rock-salt CaTe
functional: PBE0, of the electrons alone, at long wavelengths
birefringence Δn: 0.000
refractive index (RI): 2.385

BaPd2S4 (P2_1/m, No. 11)
functional: r2SCANh, of the electrons alone, at long wavelengths
birefringence Δn: 0.371
refractive index (RI): 2.834

MgHfO3 (R-3, No. 148)
functional: PBE0, of the electrons alone, at long wavelengths
birefringence Δn: 0.120
refractive index (RI): 1.883

Mg5VO6 (C2/m, No. 12)
functional: HSE06, on the structure from r2SCAN+U, of the electrons alone, at long wavelengths
birefringence Δn: 0.001
refractive index (RI): 1.803

SrMg2Al2N4 (Cm, No. 8)
functional: r2SCANh, of the electrons alone, at long wavelengths
birefringence Δn: 0.058
refractive index (RI): 2.148

half-Heusler YPtSb
functional: r2SCAN, of the electrons alone, at long wavelengths
birefringence Δn: 0.000
refractive index (RI): 4.230

BaZn2O3 (Pna2_1, No. 33)
functional: r2SCAN, of the electrons alone, at long wavelengths
birefringence Δn: 0.029
refractive index (RI): 2.001

hexagonal BaTiO3 (P63/mmc)
functional: r2SCANh, of the electrons alone, at long wavelengths
birefringence Δn: 0.060
refractive index (RI): 2.259
measured: refractive index 2.2 (hexagonal, mean index); BaTiO3 (tetragonal, P4mm): size of the birefringence 0.073 (single crystal, 293 K, average of four crystals, optically negative)

Sc3VO6 (R-3, No. 148)
functional: PBEsol+U, on the structure from r2SCAN, of the electrons alone, at long wavelengths
birefringence Δn: 0.023
refractive index (RI): 2.238

ScGaO3 (C2/m, No. 12)
functional: HSE06, of the electrons alone, at long wavelengths
birefringence Δn: 0.080
refractive index (RI): 1.898

CaY2Te4 (P2/m)
functional: HSE06, of the electrons alone, at long wavelengths
birefringence Δn: 0.267
refractive index (RI): 2.613

Cs2Li3GaO4 (Ibam, No. 72)
functional: r2SCAN, of the electrons alone, at long wavelengths
birefringence Δn: 0.032
refractive index (RI): 1.793